Simulation summary

crystal, system, theory, result
alpha-WSi2, -, r²SCAN, density of states within about 0.4 eV of the Fermi energy 0.101 states/eV per atom
TaS2, "sheet, two layers, turned 180°, S over S", PBE+D3(BJ), density of states within about 0.2 eV of the Fermi energy 0.744 states/eV per atom; binding energy per unit area between the two layers 0.365 J/m²